Simulation summary

Calculations on CLi (space group Immm, No. 71) with GGA-PBE yield a calculated band gap of 3.1 eV.
With r²SCAN, we obtain for tungsten(VI) oxide (space group Pm-3m, No. 221) (uniaxial [111] strain of +2.4%) a lowest optical phonon at the zone centre (negative if imaginary) of -290.0 cm⁻¹.
With PET-OMAD-S (machine-learned potential), we obtain for CMo3N3Ti (space group P3m1, No. 156) a shear modulus (Hill average) of 197.0 GPa, a Young's modulus (Hill average) of 489.9 GPa, an elastic constant C11 of 543.5 GPa, an elastic constant C12 of 170.1 GPa, an elastic constant C13 of 195.1 GPa and an elastic constant C33 of 676.1 GPa.
Calculations on CsCl-type RuSi (space group Pm-3m) (-1.5% uniaxial strain along [001]) with GGA-PBEsol yield an energy relative to the unstrained cell of 4.329 meV/atom and a uniaxial stress, positive in tension of -7.196 GPa.
With PET-MAD-S 1.6+D3(BJ) (machine-learned potential), we obtain for Ga4P3Sb (space group Amm2, No. 38) a volume of 22 Å³ per atom.
With DFT-LDA, we obtain for F2STa (space group P4/mmm, No. 123) ((001) plane strained biaxially by +1%) a calculated band gap of 0.0 eV.
With GGA-PBE, we obtain for C3Sn (space group R3m, No. 160) a formation energy of 1.5 eV per atom.
Calculations on Bi2InSbSe6 (space group R3m, No. 160) with r2SCAN+rVV10 yield an electron effective mass of 0.17 electron masses.
Calculations on CGeSi2 (space group Cm, No. 8) (P = 8 GPa) with PBE+D3 yield a volume of 14 Å³ per atom.
Calculations on AsIn3PSb (space group P3m1, No. 156) with PET-OMAD-S (machine-learned potential) yield a lowest optical phonon at the zone centre (negative if imaginary) of 33.40 cm⁻¹.
With GGA-PBE, we obtain for Rh5Sc (space group P6/mmm, No. 191) a density of 9.431 g/cm³, a mean distance to the nearest neighbour of 2.648 Å, a lattice constant a of 5.123 Å, a lattice constant c of 4.334 Å and a mean distance from the Rh site to its first shell of neighbours of 2.603 Å.
Calculations on GeSb7Zr4 (space group Pm, No. 6) with PET-MAD-S 1.6 (machine-learned potential) yield a formation energy of -0.6 eV per atom.
Calculations on SnGe3Se2S2 (space group Pm) (+3% biaxial strain in the (001) plane) with GLLB-SC yield a hole mass (harmonic mean over directions) of 0.682 m_e.
Calculations on Sr3Ca3V5O15 (space group P1) with r²SCAN yield a largest spin moment on one atom of 1.520 μB.
Calculations on a two-dimensional crystal of Hf3S8Sn with HSEsol yield a calculated smallest direct gap of 0.839 eV.
With PBE0@PBE, we obtain for HfSe6SnZr (space group P3m1, No. 156) a calculated smallest direct gap of 2.391 eV.